First-principles data

CH3F adsorbed on α-cristobalite SiO2(101) with 2.4 –OSi(CH3)3 and 2.4 –OH per nm², coverage 0.61 per nm², intact by r2SCAN+rVV10 (remark: one of several forms of this termination) -> surface deformation energy 0.05 eV, ΔE_def of the adsorbate 0.00 eV, interaction energy of the strained adsorbate and surface in the distortion/interaction analysis -0.48 eV, dispersion component of the adsorption energy from the nonlocal correlation functional -0.19 eV, change in vibrational zero-point energy (ZPE) due to adsorption 0.04 eV, highest harmonic ν̃ of the adsorbate 3147 1/cm